| crystal | symmetry | functional | result |
|---|---|---|---|
| IrOsLi5Si3 | R3m | DFT-r2SCAN | calculated density 5.98 g/cm3; DOS at EF 0.381 per eV per atom |
| Ca(OH)Cl (calcium hydroxychloride) | P63mc | r2SCAN, static, by perturbation theory | static powder d_eff 0.49 pm/V; static SHG d_max (parallel polarizations) 1.04 pm/V |